First-principles data

According to r2SCAN, Zr<sub>2</sub>Ti<sub>3</sub>Nb<sub>2</sub> [C2/m, #12] has a states at the Fermi level per eV per atom of its element (Zr 4d) of 0.93, a states at the Fermi level per eV per atom of its element (Ti 3d) of 1.17 and a states at the Fermi level per eV per atom of its element (Nb 4d) of 0.99.
At the r2SCAN+rVV10 level, Tl<sub>9</sub>AmSe<sub>6</sub> [I4/m, #87] shows a volume of 28.6 Å³ per atom.
According to r2SCAN, Y<sub>2</sub>Ni<sub>3</sub>Zn [P6<sub>3</sub>/mmc, #194] has a permittivity at 633 nm (ε1) of -7.6 and a permittivity at 633 nm (ε2) of 30.
At the r2SCAN+U+rVV10 level, Cs<sub>2</sub>TlTiCl<sub>6</sub> [P-1, #2] shows an energy of formation of -1.96 eV per atom.
According to r2SCAN, AgGaAl<sub>2</sub> [C2/c, #15] has a field gradient Vzz (Al) of -0.63 ×10²¹ V/m², a field gradient's asymmetry (Al) of 0.92, a quadrupole coupling size (Al) of 2.22 MHz and a highest NQR line (Al) of 0.595 MHz.
At the r2SCAN level, Ti6NiAs2 [P-62m] shows a shear modulus of 85.5 GPa, a Young's modulus of 215 GPa, a Poisson ratio of 0.26, a density of 5.89 g/cm³, a hydrostatic bulk modulus of 148 GPa and a universal anisotropy index of 0.20.
According to r2SCAN, B2 RuGa [Pm-3m] has an electrons per atom (filled shells, Ru 4d) of 7.5, a band centre from the Fermi level (filled shells, Ru 4d) of -2.07 eV, an electrons per atom (filled shells, Ga 4s) of 0.9, a band centre from the Fermi level (filled shells, Ga 4s) of -7.51 eV, an electrons per atom (filled shells, Ga 4p) of 2.0 and a band centre from the Fermi level (filled shells, Ga 4p) of -4.00 eV.
According to r2SCAN, Ca<sub>2</sub>Cu<sub>3</sub>Ga<sub>6</sub> [P-62m, #189] has an electrons per atom (filled shells, Cu 3d) of 9.7, a band centre from the Fermi level (filled shells, Cu 3d) of -3.45 eV, an electrons per atom (filled shells, Ga 4s) of 1.2, a band centre from the Fermi level (filled shells, Ga 4s) of -6.21 eV, an electrons per atom (filled shells, Ga 4p) of 2.4 and a band centre from the Fermi level (filled shells, Ga 4p) of -3.10 eV.